Calculated properties

Crystal; Space group; Theory; Calculated energy gap [eV]
NbWTe4; P-3m1; PBEsol; 0.00